Simulation summary

We ran LAK on a neutral Hg interstitial in MgHgTe2 in R3m (28-atom cell, from the pure elements) (remark: doubtful: it includes the strain energy of another functional's geometry) and found that its formation energy E<sub>f</sub> is 1.88 eV. We ran GGA-PBEsol on HfTiN in Cmmm (remark: without LO-TO splitting) and found that its highest phonon wavenumber at q = 0 (without LO–TO splitting) is 618 cm^-1. We ran r2SCAN+rVV10 on Tl6SeI5 in Cm (close pair) (remark: doubtful) and found that its binding energy E<sub>b</sub> of the defect pair (negative for attraction) is -0.998 eV. We ran GGA-PBEsol on Hf<sub>5</sub>ZrN<sub>6</sub> in No. 12 and found that its length of lattice vector a is 16.55 Å, its unit-cell edge length b is 3.179 Å, its cell parameter along the c axis is 5.514 Å and its interaxial angle β in the conventional cell is 109.4 degrees. When the neutral Vac<sub>Ga</sub> defect in InGaCuO<sub>4</sub> in No. 160 (28-atom supercell, referenced to the pure elements) is calculated with r2SCAN meta-GGA (remark: doubtful: it includes the strain energy of another functional's geometry), the formation energy E<sub>f</sub> is 5.52 eV. When the (11-20) surface plane of CdZnO<sub>2</sub> in No. 156 (6.8 Å thin film) is calculated with DFT-LDA, the electron affinity χ is 5.33 eV. We ran PBE+D3(BJ) on the (100) surface plane of rutile SnO<sub>2</sub> in No. 136 (11.9 Å thin film) and found that its valence band maximum below the vacuum level is 7.82 eV. In experiments on SnO2 (P42/mnm), the ionisation energy is 8.6 eV. We ran GGA-PBEsol on As substituting for S (site 2 of 2) in Zn3S2Se in P3m1 (1 in 8) and found that its length of lattice vector a is 3.849 Å, its cell parameter along the c axis is 9.551 Å, its average distance from the impurity site to the 4 nearest atoms is 2.389 Å and its relative change in volume per atom is 1.073 %. We ran GGA-PBE on the neutral Vac<sub>Hf</sub> defect (site 2 of 2) in Hf<sub>3</sub>TaNb<sub>2</sub>C<sub>6</sub> in No. 164 (36-site supercell) and found that its electronic density of states near the Fermi level (within about 0.4 eV) is 0.258 states/eV per atom. We ran r2SCAN meta-GGA on the (001) surface plane of WGeSi in No. 63 (11.5 Å thin film) and found that its E<sub>vac</sub> − E<sub>F</sub> is 4.31 eV. We ran GGA-PBE on the (10-10) surface plane of Pt<sub>2</sub>B in No. 194 (5.1 Å thin film) and found that its mean nearest-neighbour distance is 2.070 Å, its separation of the film's two opposite outermost atomic planes is 4.043 Å and its minimum interatomic distance is 2.064 Å. We ran GGA-PBE on the neutral Fe<sub>S</sub> defect in orthorhombic FeS<sub>2</sub> (biaxially strained by +2% in the (001) plane, supercell of 24 atoms, iron-rich) and found that its formation energy E<sub>f</sub> is 1.80 eV. We ran revPBE on a neutral Se vacancy in a sheet of Ge2SSe (32-atom cell, from the pure elements) (remark: doubtful: it includes the strain energy of another functional's geometry) and found that its formation energy E<sub>f</sub> is 1.41 eV. When the neutral Vac<sub>Sb</sub> defect (next to 6 Te) in a sheet of Sb<sub>2</sub>SeTe<sub>2</sub> (35-site supercell) is calculated with HSE06 hybrid DFT, the theoretical largest energy gap near the Fermi level is 1.062 eV, the theoretical E<sub>LUMO</sub> − E<sub>HOMO</sub> is 0.153 eV and the maximum local spin moment is 0.227 Bohr magnetons. When the neutral Vac<sub>W</sub> defect in TaWN<sub>2</sub> in No. 156 (-1.2% biaxial strain in the (0001) plane, 36-atom supercell) is calculated with GGA-PBEsol, the avg. 1NN radial relaxation around the defect (+ outward, − inward) is 0.048 Å and the largest displacement magnitude among host-lattice atoms is 0.115 Å. When the Ga<sub>Ti</sub> defect in vacancy-ordered double perovskite Rb<sub>2</sub>TiCl<sub>6</sub> in No. 225 (1/4 substitution) is calculated with WC (remark: doubtful: it includes the strain energy of another functional's geometry), the energy of substitution is 4.48 eV. We ran GGA-PBE on a (11-20)-oriented surface of hexagonal LiCoO2 in P6_3mc (5.7 Å slab) and found that its mean nearest-neighbour distance is 1.864 Å, its separation of the film's two opposite outermost atomic planes is 4.160 Å and its minimum interatomic distance is 1.837 Å. We ran optB88-vdW on AuCuSn<sub>2</sub> in No. 164 and found that its electronic density of states near the Fermi level (within about 0.2 eV) is 0.318 states/eV per atom and its Fermi velocity averaged over the Fermi surface is 11.62 10⁵ m/s. We ran GGA-PBEsol on CaBi<sub>2</sub> in No. 63 and found that its E<sub>f</sub> is -0.59 eV atom⁻¹. When the neutral Vac<sub>Si</sub> defect (8-fold site) in C49 TiSi<sub>2</sub> in No. 63 (supercell of 30 atoms, under silicon-rich conditions) is calculated with GGA-PBEsol, the formation energy E<sub>f</sub> is 1.55 eV. We ran r2SCAN meta-GGA on Ti<sub>3</sub>Ta<sub>2</sub>NbC<sub>6</sub> in No. 10 and found that its crystal density is 8.669 g/cm³, its mean nearest-neighbour distance is 2.175 Å, its length of lattice vector a is 5.393 Å, its unit-cell edge length b is 3.118 Å, its cell parameter along the c axis is 7.636 Å and its interaxial angle β in the conventional cell is 90.08 degrees. When the (111) surface plane of Cs<sub>2</sub>GeCl<sub>6</sub> in No. 225 (17.7 Å thin film) is calculated with PW91, the electron affinity χ is 4.28 eV. We ran vdW-DF-cx on a nanosheet of WMoTe<sub>4</sub> in No. 8 (N = 2 layers) (remark: doubtful) and found that its electron affinity χ is 3.75 eV. We ran DFT-LDA on the (10-10) surface of InGaAlAs3 in P63mc (7.1 Å film) (remark: doubtful: it includes the strain energy of another functional's geometry) and found that its surface energy γ is 0.63 J/m^2.